formula, space group, case, functional, result, experiment
rhombohedral scandium carbodiimide, No. 167, -, "a calculation of effective masses (r2SCAN on HSE06's structure, without spin-orbit coupling)", VB1–VB2 splitting at the VBM 0.07 eV, -
alpha-Ti, P63/mmc, (10-10) surface, DFT-r2SCAN, surface energy 2.24 J m-2, Ti (P63/mmc): mean surface energy = 1.7 J/m²
tetragonal TiScSb, No. 129, -, r2SCAN+rVV10, mean formation energy of a set of vacancies 1.95 eV, -
Rh4GaGeAs2, Pm, (10-1) surface, r2SCAN+rVV10, surface energy 1.72 J m-2, -
cubic GaPtFe2, No. 216, -, DFT-r2SCAN, formation energy from the elements -0.31 eV atom⁻¹, -
orthorhombic NiBaO2, No. 63, -, r2SCAN+U, formation energy from the elements -2.01 eV atom⁻¹, -
rhombohedral WAcN3, No. 160, -, DFT-r2SCAN, atomic volume 13.6 A^3/atom, -
triclinic W8Sr16O39S, No. 1, -, DFT-r2SCAN, formation energy from the elements -2.90 eV atom⁻¹, -
triclinic Sn3S2O24Se4, No. 2, -, r2SCAN+rVV10, atomic volume 13.4 A^3/atom, -
BaLa2Te4, I-42d, (001) surface, r2SCAN+rVV10, surface energy 0.72 J m-2, -
Sn2W8Se13S16, P-1, -, G₀W₀@r2SCAN (with r2SCAN's spin-orbit coupling added), "computed minimum direct band gap (G0W0+SOC) 1.30 eV; computed Eg,dir − Eg (G0W0+SOC) 0.19 eV", -
monoclinic CdNa2O2, No. 15, -, G0W0 with spin-orbit coupling, computed VBM–CBM gap 2.84 eV, -
GeSi8, P21, -, DFT-HSE06, "computed smallest direct band-gap energy Eg,dir 1.93 eV; computed fundamental gap including spin–orbit effects 1.63 eV", -
orthorhombic InBiF8, No. 65, -, HSE06+D3, computed VBM–CBM gap 3.09 eV, -
tetragonal Ti4RbGeO2Te2, No. 123, -, DFT-r2SCAN, crystallographic density Dx 5.24 g/cm3; E_compound − E_competing phases 51 meV per atom; cohesive energy 5.03 eV atom⁻¹; density of states at the Fermi energy 0.38 per eV per atom, -
tetragonal TiHg2Te4, No. 82, -, r2SCAN+rVV10, computed VBM–CBM gap 0.32 eV, -
tetragonal Ru6Mn5Sb5, No. 82, -, DFT-r2SCAN, rigidity modulus 61 GPa; tensile modulus 159 GPa, -
Ba12Zn11PdZr2S28, Fmm2, -, DD-r2SCANH with spin-orbit coupling, difference between the lowest direct and fundamental band gaps (E_dir − Eg) in DD-r2SCANH 0.03 eV, -
TbNiIn, P-62m, "(10-11) surface, no spin", DFT-r2SCAN, surface energy 1.33 J m-2, -
tetragonal MgSi4C3N2, No. 119, -, r2SCAN+rVV10, atomic volume 10.4 A^3/atom, -
tetragonal ordered Mg0.75Hg0.25Se, No. 121, -, r2SCAN+rVV10, magnetic moment 0.00 μ_B/atom, -
tetragonal Ta4ZrAs, No. 129, -, DFT-PBEsol, atomic volume 18.4 A^3/atom, -
monoclinic CrVHf2C3, No. 8, "neutral carbon monovacancy (v_C), C-rich", DFT-r2SCAN, energy of formation 2.16 eV, -
rhombohedral AlZnSbTe, No. 160, -, HSE06+D3, atomic volume 27.8 A^3/atom, -